cubic TiNi2Zr [Fm-3m], at the lattice parameters of TiNi2Al | DFT-PBEsol | mean NN distance: 2.524 Å | mean distance between the zirconium site and the 8 closest atoms: 2.524 Å
cubic V3Sn [Pm-3n], at the lattice parameters of V3Ge | DFT-PBEsol | mean NN distance: 2.421 Å | mean distance between the tin site and the 12 closest atoms: 2.629 Å